DFT results

Compound	Symmetry	System	Theory	Remark	Result
silicon	-	B–Ga defect pair (B_{Si}–Ga_{Si}), total magnetic moment 0 μB for q = 0 and 1 μB for q = -1	DD-r²SCAN	the spin is unsure; from an extrapolated curve; such values missed their lab check	relaxation energy (charge 0, from the geometry of charge -1) 0.12 eV; Huang Rhys factor (charge 0, from the geometry of charge -1) 11
rutile (titanium dioxide)	-	Ir substituting for Ti, charge 0, spin 1/2, about C2h symmetry, nucleus: O with 2 Ti at 1.95 to 1.97 Å and 1 Ir at 1.98 Å, 1.98 Å from the atom with the most spin, mean of 2 alike	HSE06	-	isotropic ¹⁷O hyperfine coupling a -4.92 MHz; axial ¹⁷O hyperfine coupling b (A∥ = a + 2b) -10.8 MHz; quadrupole coupling eQVzz/h of ¹⁷O -4.75 MHz; field-gradient asymmetry η 0.32; net spin on the atom (in its Voronoi cell) 0.062 electrons; net s spin on the atom (in its PAW sphere) 0.001 electrons
amorphous multicomponent oxide with In, Ga and Zn cations in a mole ratio of 2:1:2	-	O atom (neighbours Zn at 1.91 Å (which has 3 O), In at 2.23 Å (6 O), In at 2.24 Å (6 O); 2.44 Å from the defect) at an O vacancy with one H 3.3 Å away (charge 0; as H on metal; the missing O was bonded to 1 In, 1 Ga and 1 Zn; the metals nearest to the vacant site are In at 1.7 Å, Zn at 2.1 Å, In at 2.2 Å, Ga at 3.4 Å and In at 3.5 Å)	r2SCAN	not checked against measurements; a learned potential made the glass; this form is never the stable one in HSE06	isotropic ¹⁷O hyperfine coupling -27.1 MHz; principal ¹⁷O hyperfine value (smallest in size) -17.7 MHz; principal ¹⁷O hyperfine value (middle in size) -17.8 MHz; principal ¹⁷O hyperfine value (largest in size) -45.8 MHz
amorphous multicomponent oxide with In, Ga and Zn cations in a mole ratio of 1:1:4	-	In atom (bonded to 4 O and 1 H; to 5 O without the defect; 1.89 Å from the defect) at an O vacancy holding two H (charge 0; as two H on metals; the missing O was bonded to 2 In and 2 Zn; nearest metals In at 2.0 Å, Zn at 2.1 Å, Zn at 2.2 Å, In at 2.9 Å and Ga at 3.1 Å)	r2SCAN	such values missed their lab check, which had only other elements; a learned potential made the glass	quadrupole coupling C_Q of ¹¹⁵In 175 MHz; field-gradient asymmetry η 0.57
bare Mo(110)	-	band of the twist of CH2 bonded to C and three Mo (mixed with the antisymmetric deformation of CH3 bonded to C; rock of CH3 bonded to C; one mode per cell) at the reacting site before the step Et* → CH2=CH2* + H* (earlier: Et is adsorbed alone), 1.1 nm² cell	r²SCAN+rVV10	not checked against measurements	infrared intensity (per cell, field normal to the surface) 0.0 km/mol
vanadium aluminum carbide	P63/mmc	W diffusion by exchange with a vacancy, on the Al sublattice, in a pair with one Al vacancy	optB86b-vdW on r²SCAN geometries	not checked against measurements; activation energies built on it missed their lab check	migration barrier (within the (001) plane) 1.33 eV; top of the highest hop in which the guest moves (above the lowest guest-vacancy pair) 1.33 eV
clean Ta(110) surface	-	surface Ta atom (bonded to 10 Ta, and to Cl of the adsorbate; 0.1 Å above the adsorbate-free surface's top heavy atom; one of 6 alike) beside reacted Cl2 (split into 2 × Cl (on Ta)), adsorbate coverage of 0.81 per nm²	r²SCAN+rVV10	other products may be lower	shortest bond length Ta-Ta 2.79 Å; longest bond length Ta-Ta 3.47 Å; bond length Ta-Cl (to the adsorbate) 2.55 Å
hydroxylated monoclinic HfO2(-111), with 2.3 terminal OH and 2.3 bridging OH per nm²	-	reaction O-H* + SiH(NMe2)3 → O-SiH(NMe2)2* + HNMe2 (first ligand exchange), periodic cell with a 1.31 nm² cross section	r²SCAN+rVV10	not checked against measurements; other bonds change too; the by-product is still bonded	reaction energy (from the separated reactants to the adsorbed products, before desorption) -1.07 eV
perovskite CaTiO3 with 1 Ti replaced by C in a supercell of 8 formula units	-	zero stress, P1, pseudocubic a ≤ b ≤ c, monodomain, 0 K, clamped	PBEsol	the same calculation in r2SCAN+rVV10 missed its lab check; the cell is polar, so this may be a frozen ferroelectric's response; r2SCAN+rVV10 overestimates undoped CaTiO3's permittivity	lowest principal static permittivity 80.2; middle principal static permittivity 96.0; highest principal static permittivity 114
clean Rh(100) surface after uptake of 3.5 S atoms/nm²	-	lateral cell area of 1.15 nm²	r²SCAN+rVV10	from a provisional projection; its electronic state is in doubt	mean S-Rh ICOHP (added S bonded to 4 Rh) -2.76 eV; mean S-Rh bond order ICOBI (added S bonded to 4 Rh) 0.44
wurtzite ZnO with Mn on 25% of the cation sites	-	stress-free, one quasi-random Zn36Mn12O48 cell, uniform polarization reversal through the layered hexagonal structure	r²SCAN+rVV10	not checked against measurements; an electronic state is unsure; a structure has almost no gap, so the k-mesh may be too coarse	switching barrier 80.7 meV per formula unit; energy of the reversed state relative to the start, with the dopants left in place 0.1 meV per formula unit
bare Re(0001)	-	ordered monolayer of the phosphonic acid C4H11O3P (R-PO(OH)2 → RPO3H* + ½ H2, R = butyl), 3.81 molecules per nm², 1 per cell	rev-vdW-DF2	-	number of gauche bonds in the tails 0 per cell; mean number of bonds to the surface 3 per molecule; mean bond length from the molecule's O to the surface's Re 2.30 Å
reaction Ru(dmbd)(CO)3* → Ru(CH3C(CH)C(CH2)CH3)(CO)3* + H* on Ru(10-15) precovered with 11.8 H per nm²	-	1.69 nm² cell, dmbd: 2,3-dimethylbutadiene	harmonic transition-state theory on r²SCAN+rVV10//rev-vdW-DF2	the same calculation in rev-vdW-DF2 missed its lab check on clean surfaces' barriers; may be too fast, as any rise to the separated fragments isn't counted	log10 of the reaction probability per collision from the gas (300 °C, if the layer doesn't block it) 0.0
amorphous indium gallium oxide with an atomic In:Ga ratio of 1:2	-	O atom (neighbours Ga at 1.84 Å (which has 4 O), Ga at 1.91 Å (4 O), Ga at 1.94 Å (3 O); 2.43 Å from the defect) at an O vacancy (charge 0; the missing O was bonded to 2 In and 1 Ga; nearest metals Ga at 1.4 Å, In at 2.1 Å, In at 2.5 Å, Ga at 2.9 Å and Ga at 3.3 Å)	r2SCAN	such values missed their lab check; a learned potential made the glass	quadrupole coupling C_Q of ¹⁷O 4.84 MHz; field-gradient asymmetry η 0.30
the reaction Ti(N(CH3)2)3(Cp)* → Ti(N(CH3)2)2(Cp)* + N(CH3)2* on Si-terminated C54-TiSi2(111) precovered with 4.4 I per nm²	-	1.82 nm² cell	r²SCAN+rVV10//rev-vdW-DF2	the same calculation in rev-vdW-DF2 missed its lab check on clean surfaces' barriers; the layer rearranges into a higher form than its reference, and a lower one may exist; it binds differently on the clean surface	energy of the transition state less that on the clean surface, both relative to the gas 1.00 eV
amorphous indium zinc oxide with an atomic In:Zn ratio of 1:2	-	Zn atom (bonded to 4 O; 3.78 Å from the defect) at interstitial H (charge -1; as a hydroxyl; nearest metals Zn at 2.5 Å, Zn at 2.6 Å, Zn at 2.6 Å, In at 2.7 Å and In at 2.7 Å)	r2SCAN	not checked against measurements; a learned potential made the glass; it may ionize in a larger cell; metals trap two of the electrons, and in HSE06 such forms are almost never as stable as charge +1; includes a lasting rearrangement of the glass; without the cell's charged background, about 0.2 eV higher per unit of positive charge; with the core hole its sign may differ	initial-state Zn 1s binding-energy shift (relative to its element's mean in the defect-free film) 0.15 eV; initial-state Zn 1s binding-energy shift (relative to the same atom without the defect) 0.10 eV
the aqueous cleavage of the Zn-Se bond of Zn(OH)(H2O)2-SeH (a cluster model of ZnSe) by HCl	-	3 further explicit waters, etchant at 1 mol/L, its parts already together, a path on which the metal first binds the new group	ωB97M-V/C-PCM//B3LYP-D4	this method missed its lab check; the metal has fewer neighbors than in many solids, so may react far more easily than its film; the metal may hold too few waters; ωB97M-V's barriers on metals are below measured ones	Gibbs energy barrier at 25 °C (largest rise from the reactants or any minimum reached first) 59.2 kJ/mol; log10 of the Eyring rate per bond in s⁻¹ (25 °C, 1 mol/L of preassociated etchant) 2.4
amorphous multicomponent oxide with In, Ga and Zn cations in a mole ratio of 5:1:3	-	Zn atom (neighbours O at 1.99, 2.03, 2.04 and 2.21 Å; H at 1.66 Å; nearest metal In at 2.99 Å; 1.66 Å from the defect) at an O vacancy holding one H (charge -1; as H on metal; the missing O was bonded to 3 In and 1 Zn; nearest metals In at 1.6 Å, In at 2.0 Å, Zn at 2.1 Å, In at 2.7 Å and In at 3.4 Å)	r2SCAN	such values missed their lab check; a learned potential made the glass; it may ionize in a larger cell; metals trap two of the electrons, and in HSE06 such forms are almost never as stable as charge +1	quadrupole coupling C_Q of ⁶⁷Zn 12.9 MHz; field-gradient asymmetry η 0.42
antiparallel bilayer of Bi2Te3 in AbCaB CbAcB stacking	-	bottom-up stacking notation, uppercase anions	LDA	not checked against measurements	interlayer spacing between the facing atomic planes 2.727 Å; electrostatic potential step (vacuum above minus below) 70.5 mV; interlayer shear mode of rigid layers 13.4 cm-1; interlayer breathing mode of rigid layers 22.0 cm-1; mean electrostatic potential at the upper layer's atoms minus the lower's 65.8 mV
interstitial H near the interface of SiO2 on relaxed Si0.5Ge0.5(001)	-	depth 1.0 Å in amorphous SiO2 measured from interface 2, bonds to 1 Ge and 1 Si in the +1 charge state and to 1 Si in the -1 state	r2SCAN	one site in one model; the same calculation in HSE06 missed its lab check	effective correlation energy U (charge 0) -0.02 eV
the aqueous cleavage of the B-N bond of B(NH2)(OH)-NHB(NH2)2 (a cluster model of boron nitride) by water	-	3 further explicit waters, in pure water, associative path	ωB97M-V/C-PCM//B3LYP-D4	this method missed its lab check	Gibbs energy of the reactant complex relative to the separated reactants (25 °C) 21.5 kJ/mol; Gibbs energy of the first intermediate relative to the separated reactants (adduct, 25 °C) 79.3 kJ/mol; Gibbs energy of the second transition state relative to the separated reactants (3 H transfers, 25 °C) 90.5 kJ/mol; Gibbs energy of the second intermediate relative to the separated reactants (adduct, 25 °C) 14.0 kJ/mol; Gibbs energy of the third intermediate relative to the separated reactants (adduct, 25 °C) 45.0 kJ/mol; Gibbs energy of the fourth transition state relative to the separated reactants (H transfer, 25 °C) 43.7 kJ/mol
reaction Co(tmeda)Cl2* + SiCl3* → Co(tmeda)Cl* + SiCl4* on Si-terminated CoSi2(111)	-	tmeda: tetramethylethylenediamine	rev-vdW-DF2	this method missed its lab check; close to its periodic image, so may depend on the cell's size; further bonds break past the saddle	activation barrier from the separately adsorbed reactants 0.51 eV
wurtzite-structure Al0.67Sc0.33N containing 2.08 at.% zinc and 2.08 at.% hafnium relative to total cations	-	no applied stress, one quasirandom Al30Sc16HfZnN48 supercell, single-domain homogeneous reversal by way of the h-BN-type structure	r2SCAN	not checked against measurements	switching barrier 82.1 meV per formula unit; energy of the reversed state relative to the start, with the dopants left in place 6.3 meV per formula unit; spontaneous polarization (half the charge switched along c) 108.7 μC/cm²
NH2/NH-terminated amorphous Si3N4 (4.3 NH2/nm², 4.3 NH/nm²)	-	band of the antisymmetric N-H stretch of NH2 bonded to Si (the higher in wavenumber of 2 such; one mode per cell) at the reacting site before the step N-H* + Hf(NMe2)4 → N-Hf(NMe2)3* + HNMe2, lateral cell size 1.2 nm²	PBEsol	not checked against measurements; one small patch, and a learned potential made the glass	infrared intensity (per cell, field normal to the surface) 3.3 km/mol
aluminum nitride	-	Na substituting for Al, charge -1, spin 1/2, about Cs symmetry, nucleus: Al with 4 N at 1.81 to 1.91 Å, 5.12 Å from the atom with the most spin, mean of 2 alike	DD-PBE0 on HSE06 geometries	-	quadrupole coupling eQVzz/h of ²⁷Al -7.28 MHz; net spin on the atom (in its Voronoi cell) 0.000 electrons
(0001)-oriented LaF3 surface	-	ligand transfer F* + B(CH3)3 → CH3* + BF(CH3)2, which hands CH3 to a top La atom (originally bonded to 9 F), lateral cell area of 1.33 nm²	HSE06-D3(BJ)//r²SCAN+rVV10	not checked against measurements	adsorption energy before reaction (negative if bound) -0.76 eV; reaction energy (from the separated reactants to the separated products) 1.35 eV; reaction energy (from the separated reactants to the adsorbed products, before desorption) 0.83 eV; desorption energy of the gaseous product 0.52 eV
polar orthorhombic (Pca21) HfO2 with Er on 6.25% of the cation sites and compensating vacancies on 1.56% of the O sites	-	(111) film at 0% biaxial strain, one quasi-random Hf30Er2O63 cell, lowest unconstrained path found for polarization reversal in 32 formula units	r²SCAN+rVV10	4f levels left out	volume per cation site (at the transition state) 33.94 Å³; theoretical band gap (at the transition state) 4.42 eV
extra Y atom in OSG (SiCOH) in which one quarter of the bridges are CH2	-	defect charge +3, E_F at mid-gap, mean over cells (lowest-energy site in each)	DD-PBE0 on r²SCAN geometries	not checked against measurements; the glass is a bond-switching model	solution energy (against a free Y atom) -2.47 eV
bare Au(111) surface	-	ordered monolayer of the sulfonic acid C18H38O3S (R-SO3H → RSO3* + ½ H2, R = octadecyl), 3.43 molecules per square nanometre, with 1 in the computational cell	rev-vdW-DF2	this kind of calculation missed its lab check; such changes were mostly too negative; without the herringbone reconstruction	change in work function on coating 0.70 eV
α-Al2O3(0001), hydroxylated, 15.3 bridging OH groups/nm²	-	reaction O-H* + Ga2Cl6 → O-Ga2Cl5* + HCl (first ligand exchange), 1.37 nm² slab cell	transition-state theory on rev-vdW-DF2//r²SCAN+rVV10	r2SCAN+rVV10 missed its lab check on barriers; a barrierless path may exist; a higher saddle may lie on the way; the products lie above the transition state	log10 of the rate constant of crossing the barrier in s⁻¹ (from the adsorbed state, 100 °C) 0.1; log10 of the rate constant of crossing the barrier in s⁻¹ (from the adsorbed state, 200 °C) 2.9; log10 of the rate constant of crossing the barrier in s⁻¹ (from the adsorbed state, 300 °C) 4.7; log10 of the rate constant of crossing the barrier in s⁻¹ (from the adsorbed state, 400 °C) 6.0
zincblende Si0.5Ge0.5	-	Fe substituting for Si, an ordered alloy, charge -2, spin 2, about Td symmetry, nucleus: Fe with 4 Ge at 2.43 Å, part of the defect and with the most spin	DD-PBE0 on HSE06 geometries	transition-metal guests' couplings missed their lab check; the orbital term is left out, and may be large	isotropic ⁵⁷Fe hyperfine coupling a -5.43 MHz; axial ⁵⁷Fe hyperfine coupling b (A∥ = a + 2b) 0.00 MHz
the aqueous cleavage of the Sc-O bond of ScF2(H2O)-OSc(OH)2(H2O) (a cluster model of Sc2O3) by H2O2 (keeping its O-O bond)	-	3 further explicit waters, etchant at 1 mol/L, a path on which the metal first binds the new group	r²SCAN-D4/SMD//B3LYP-D4	this method missed its lab check; includes the metal's uptake of water; the metal may hold too few waters; forms with a further bridge, which can be much lower, were left out	Gibbs energy of the reactant complex relative to the separated reactants (25 °C) -81.9 kJ/mol; Gibbs energy of the first transition state relative to the separated reactants (Sc-O forms, 25 °C) -62.0 kJ/mol; Gibbs energy of the first intermediate relative to the separated reactants (with the bond whole and a new group other than water on the metal, 25 °C) -87.8 kJ/mol; Gibbs energy of the second intermediate relative to the separated reactants (with the bond whole and a new group other than water on the metal, 25 °C) -101.7 kJ/mol; Gibbs energy of the third intermediate relative to the separated reactants (with the bond whole and a new group other than water on the metal, 25 °C) -102.7 kJ/mol; Gibbs energy of the fourth transition state relative to the separated reactants (Sc-O breaks, 25 °C) -65.3 kJ/mol